Computed values

tetragonal CdMgTe2 [I-42d] was studied in HSE06+D3, where its ΔE_f equals -0.72 eV per atom.